DFT results

Formula & Symmetry & Case & Functional & Remark & Electron affinity (EA) [eV] \\
\hline
tetragonal Zn5S4Te & No. 119 & (100) surface, 3.9 Å slab & DFT-PBEsol & doubtful: the cells may differ in a second way, such as a distortion that only some of them made, so their differences needn't come from the stated change & 3.21 \\